tetragonal CrV3Mo2Nb2C4 [#107] | hybrid DFT (HSE06) | calculated band gap 0.00 eV